First-principles data

Formula & Space group & Method & Real part of the dielectric function at 633 nm & Imaginary dielectric function ε$_{2}$(633 nm) \\
\hline
Sn$_{3}$GaAg$_{4}$Sr$_{2}$ & P$\bar{4}$m2, No. 115 & DFT (r2SCAN) & -8.3 & 7.7 \\
Ga$_{3}$IrMg$_{3}$ & C2/m, No. 12 & DFT (r2SCAN) & -9.2 & 17 \\
InPtRh$_{2}$B & P4/mmm, No. 123 & DFT (r2SCAN) & 4.0 & 30 \\
W$_{4}$V$_{2}$Ta$_{3}$ & P$\bar{3}$m1, No. 164 & DFT (r2SCAN) & -1.6 & 25 \\
RuTi$_{2}$Zr & Immm, No. 71 & DFT (r2SCAN) & 1.5 & 28 \\
InPt$_{2}$Y$_{6}$ & Immm, No. 71 & DFT (r2SCAN) & -4.1 & 16 \\
Rh$_{12}$La$_{2}$Si$_{7}$ & P$\bar{6}$, No. 174 & DFT (r2SCAN) & -0.67 & 23 \\
Y2Sc3Se6 & C2/m & DFT (r2SCAN) & 1.2 & 1.7 \\